First-principles data

[DFT-r2SCAN] GaCuMg (space group No. 62): L* = 85, a* coordinate in CIELAB color space = 2, b* = 0.00, CIELAB chroma C* = 2
[r²SCAN+rVV10] Ti2TaTe6 (space group C2/m): L* = 63, a* coordinate in CIELAB color space = 1, b* = -3, CIELAB chroma C* = 3